Simulation summary

## magnesium hexafluorotitanate (MgTiF$_{6}$) in R$\bar{3}$, (11$\bar{2}$0) surface plane, outermost layer half a layer of F, subsurface half a layer of F and F
r²SCAN results
shift of the outer F atoms toward the vacuum, relative to the slab midplane: 0.12 angstrom

## zirconium iridium silicide (ZrIrSi) in Pnma, (101) surface plane, outermost layer ZrSi, subsurface Zr
r²SCAN results
shift of the outer Zr atoms toward the vacuum, relative to the slab midplane: -0.13 angstrom
shift of the outer Si atoms toward the vacuum, relative to the slab midplane: 0.00 angstrom

## titanium tantalum carbide (Ti$_{4}$Ta$_{2}$C$_{5}$) in C2/m, (10$\bar{1}$) surface plane, outermost layer Ta, subsurface Ti$_{4}$C$_{5}$
r²SCAN results
shift of the outer Ta atoms toward the vacuum, relative to the slab midplane: -0.26 angstrom

## Ca$_{4}$GeN$_{4}$(10$\bar{1}$) surface in P2$_{1}$/c, outermost layer Ge, subsurface N
r²SCAN results
shift of the outer Ge atoms toward the vacuum, relative to the slab midplane: -0.36 angstrom

## intermetallic Cr$_{3}$Ir(111) surface in Pm$\bar{3}$n, outermost layer half a layer of Ir, subsurface 3 Cr
r²SCAN results
shift of the outer Ir atoms toward the vacuum, relative to the slab midplane: -0.14 angstrom

## strontium magnesium nitride (SrMg$_{2}$N$_{2}$) in P$\bar{3}$m1, (10$\bar{1}$1) surface plane, outermost layer Mg, subsurface N
r²SCAN results
shift of the outer Mg atoms toward the vacuum, relative to the slab midplane: -0.21 angstrom

## C$_{8}$H$_{18}$Cu$_{3}$N$_{12}$O$_{6}$S$_{2}$(001) surface in P$\bar{1}$, outermost layer H, subsurface H, H, C and N
r2SCAN+rVV10 results
shift of the outer H atoms toward the vacuum, relative to the slab midplane: -0.08 angstrom

## Sr$_{2}$Ni(SeO$_{3}$)$_{3}$(1$\bar{1}$0) surface in P$\bar{1}$, outermost layer O, subsurface SeO
r2SCAN+U results
shift of the outer O atoms toward the vacuum, relative to the slab midplane: -0.39 angstrom

## cesium neodymium telluride (CsNdTe$_{2}$) in R$\bar{3}$m, (10$\bar{1}$1) surface plane, outermost layer half a layer of Cs, subsurface Te
r2SCAN+rVV10 results
shift of the outer Cs atoms toward the vacuum, relative to the slab midplane: 0.22 angstrom

## TiO2(B) in C2/m, (110) surface, ending in O over O and Ti
r²SCAN results
shift of the outer O atoms toward the vacuum, relative to the slab midplane: 0.01 angstrom

## Sr4RuO6 in R-3c, (11-20) surface, ending in 2 Sr over 2 O
r²SCAN results
shift of the outer Sr atoms toward the vacuum, relative to the slab midplane: -0.24 angstrom

## α-hafnium oxide phosphate(20$\bar{1}$) surface in C2/m, outermost layer O, subsurface O and P
r²SCAN results
shift of the outer O atoms toward the vacuum, relative to the slab midplane: -0.01 angstrom

## intermetallic SrCd$_{2}$(101) surface in Imma, outermost layer 2 Cd, subsurface Sr
r²SCAN results
shift of the outer Cd atoms toward the vacuum, relative to the slab midplane: -0.07 angstrom

## rock-salt ZnO in Fm-3m, (100) surface, ending in ZnO over ZnO
r²SCAN results
shift of the outer Zn atoms toward the vacuum, relative to the slab midplane: -0.04 angstrom
shift of the outer O atoms toward the vacuum, relative to the slab midplane: 0.01 angstrom

## zirconium telluride (Zr$_{5}$Te$_{6}$) in P$\bar{3}$m1, (10$\bar{1}$0) surface plane, outermost layer Te, subsurface 2 Te, 2 Zr and Zr
r2SCAN+rVV10 results
shift of the outer Te atoms toward the vacuum, relative to the slab midplane: 0.06 angstrom

## europium nickel silicide (EuNiSi$_{2}$) in Cmcm, (110) surface plane, outermost layer Eu, subsurface Si
r²SCAN results
shift of the outer Eu atoms toward the vacuum, relative to the slab midplane: 0.01 angstrom